formula, symmetry, case, theory, calculated largest gap near E_F [eV], calculated occupied-unoccupied gap [eV], total magnetization of the cell [μB]
CsK2Br3, No. 164, "Se(Br) center (next to 6 K), 1 in every 12 substituted", HSE06, 2.554, 1.692, 1